Computed values

According to HSE06, PbCO3 [Pmmn, orthorhombic] has an E_f of -1.33 eV atom⁻¹. When PbCO3 (orthorhombic, Pnma) is measured, the formation enthalpy is -699.1 kJ/mol (298 K). At the AM05 level, In7Bi2 [P-31m, trigonal] (remark: doubtful: it includes the strain energy of another functional's geometry) shows an E_f of 0.03 eV atom⁻¹. At the r²SCAN level, IrMgIn3 [Pm-3m, cubic] shows an E_f of 0.00 eV atom⁻¹. At the PET-MAD-S 1.6 (machine-learned potential) level, AuSn4Sb [R-3m, rhombohedral] shows an E_f of 0.07 eV atom⁻¹. At the revTPSS level, In4AlP3As2 [Imm2, orthorhombic] (remark: doubtful: it includes the strain energy of another functional's geometry) shows an E_f of -0.23 eV atom⁻¹. At the r²SCAN level, TaPt [Pm-3m] shows an E_f of -0.31 eV atom⁻¹. According to r²SCAN-L, Pd5In2 [Cccm] (remark: doubtful: it includes the strain energy of another functional's geometry) has an E_f of -0.44 eV atom⁻¹. At the r²SCAN level, Ba2FeF6 [I4/mmm, tetragonal] (FM ordering) shows an E_f of -3.60 eV atom⁻¹. According to HSE06+D3(BJ), Mo3S5Se [P3m1, trigonal] (remark: doubtful: it includes the strain energy of another functional's geometry) has an E_f of -0.99 eV atom⁻¹. At the SCAN level, FrLiHgTe2 [I-4m2] shows an E_f of -0.88 eV atom⁻¹. According to LDA, MgBe2Zn2S5 [R3m, rhombohedral] (remark: doubtful: it includes the strain energy of another functional's geometry) has an E_f of -1.06 eV atom⁻¹. At the r²SCAN level, La4SbSe2S [Fmmm] shows an E_f of -2.10 eV atom⁻¹. According to PET-OMat-S (machine-learned potential), Cr3NiAl4 [P4/mmm, tetragonal] has an E_f of -0.17 eV atom⁻¹. At the HSE06 level, Cd3GeO [Pm-3m, cubic] (remark: doubtful: it includes the strain energy of another functional's geometry) shows an E_f of -0.03 eV atom⁻¹. At the r²SCAN level, TaV3Pt4 [Pmm2] shows an E_f of -0.50 eV atom⁻¹. At the TPSS level, ordered SnSe0.8Te0.2 [I4/mmm, tetragonal] shows an E_f of -0.44 eV atom⁻¹.